formula, space group, case, functional, remark, result
trigonal Sm2O2(CN2), P-3m1, "O_N defect, in the growth regime where the defect forms most readily", r2SCAN with HSE06 band edges, -, energy of defect formation with the Fermi level at the gap centre 1.95 eV
film of a-Al0.9Ta0.1O1.6 on MoS2 monolayer, -, -, r2SCAN, a learned potential made the glass; this method failed its lab check, dielectric film density 3.754 g/cm3; insulator's high-frequency relative permittivity ε∞ 2.881
orthorhombic Fe14CoSi, Cmmm, -, r2SCAN with spin–orbit coupling, -, MAE density 0.29 MJ/m³; E_MAE 0.022 meV per magnetic atom; anisotropy field 0.30 T; hardness parameter κ 0.25; theoretical (BH)_max 500 kJ/m³
monoclinic La3Al2VO9, C2/m, -, r2SCAN with spin–orbit coupling, -, V orbital magnetic moment (spin quantization axis along [0.57 0 1]) -0.035 μ_B